## tetragonal LaPdSb₂ (P4/nmm, #129), (100)-oriented surface, 4.5 Å film
DFT-r2SCAN results
remark: doubtful
density of states within about 0.2 eV of the Fermi level: 0.490 states/eV per atom

## trigonal CoNiCu₂ (P3m1, #156), (112̄0)-oriented surface, 5.0 Å film
DFT-PBEsol results
density of states within about 0.2 eV of the Fermi level: 0.997 states/eV per atom
spin polarisation near the Fermi level: -66.72 %
largest spin moment on one atom: 1.879 μB

## trigonal SrLaPt₂As₂ (P3̄m1, #164), (112̄0)-oriented surface, 4.3 Å film
DFT-HSE06 results
density of states within about 0.2 eV of the Fermi level: 0.240 states/eV per atom

## hexagonal BaTaSe₃ (P6₃/mmc, #194), (101̄0)-oriented surface, 12.3 Å film
DFT-r2SCAN results
density of states within about 0.2 eV of the Fermi level: 0.282 states/eV per atom

## tetragonal MgLa₂Y (P4mm, #99)
HISS results
density of states within about 0.2 eV of the Fermi level: 1.050 states/eV per atom
mean Fermi velocity: 3.279 10⁵ m/s

## tetragonal RhCo₂ (P4/nmm, #129), (101)-oriented surface, 10.0 Å film
DFT-r2SCAN results
density of states within about 0.2 eV of the Fermi level: 1.015 states/eV per atom
spin polarisation near the Fermi level: -49.14 %
largest spin moment on one atom: 2.130 μB

## monoclinic RhAuGa₃ (C2/m, #12), (110)-oriented surface, 13.1 Å film
DFT-r2SCAN results
density of states within about 0.2 eV of the Fermi level: 0.319 states/eV per atom

## InGaTe (P3m1)
TM results
density of states within about 0.2 eV of the Fermi level: 0.335 states/eV per atom
mean Fermi velocity: 7.864 10⁵ m/s